Computed values

Cs2 Ge1 O3 [C2/m, monoclinic], temperature: 300 by Boltzmann equation in the hybrid HSE06 => mean relative phonon linewidth at room temperature (BTE, HSE06) 13.34 %
B2 Cr1 O6 Zn1 [R-3, rhombohedral], temperature: 300 by Boltzmann equation in the hybrid HSE06 => mean relative phonon linewidth at room temperature (BTE, HSE06) 1.74 %, fractional contribution of the wave-like channel to κph at room temperature (BTE, HSE06 force constants) 5.93 %